Simulation summary

- Mo2W2Cr9 in R3m: DFT (PBEsol) cell volume per atom 12.7 A^3/atom
- Zn2Mo3O8 in P6_3mc: DFT (PBEsol) (remark: doubtful: this method may have relaxed the cell to another structure than the given one) E_form -1.83 eV/atom
- Li2CaBr4 in C2/m, (110) surface plane, 4.0 Å slab: r2SCAN+D3(BJ) electron affinity χ 2.33 eV
- CrMnAl in I4mm: DFT (PBEsol) electronic DOS in a window of about ±0.4 eV centered on the Fermi energy 0.611 states/eV per atom
- ilmenite-type ZnGeO3 in R-3, Te incorporated on the Zn sublattice, substituted fraction x = 1/8: HSE06 hybrid DFT length of lattice vector a 5.022 Å, length of lattice vector c 14.19 Å, ⟨d⟩ from the doped site to its 3 NNs 2.097 Å, lattice volume change on a per-atom basis 4.497 %
- permingeatite (Cu3SbSe4): DFT (PBEsol) electronic DOS in a window of about ±0.4 eV centered on the Fermi energy 0.393 states/eV per atom
- Y2RuFeSi2 in P-4m2, Ge incorporated on the Si sublattice, substituted fraction x = 1/8: DFT (PBEsol) electronic DOS in a window of about ±0.4 eV centered on the Fermi energy 0.863 states/eV per atom
- Pd5In2Ge in Pbam, (100) surface, 8.4 Å film: v2-sregTM electronic DOS in a window of about ±0.2 eV centered on the Fermi energy 0.384 states/eV per atom